Calculated properties

When orthorhombic CaMnBiBr (Pmm2) is calculated with GGA-PBE (remark: not the ground state; doubtful: it includes the strain energy of another functional's geometry), the E$_{f}$ is -0.51 eV/atom.
When trigonal SnPb$_{2}$SeTe$_{2}$ (P$\bar{3}$m1) (+2.4% uniaxial strain along [11-20], other dimensions held) is calculated with PBE0, the computed E$_{g}$ (direct) is 1.105 eV.
When GeSi5N8 (Pm) (+2.25% shear strain between [010] and [001]) is calculated with GGA-PBEsol, the reciprocal of the direction-averaged inverse hole effective mass is 1.066 m0, the energy relative to the unstrained structure is 1.525 meV/atom and the shear stress is 2.000 GPa.
When rhombohedral ordered ScGa$_{0.5}$Al$_{0.5}$O$_{3}$ (R3) is calculated with GGA-PBE, the electron effective mass is 0.61 m0.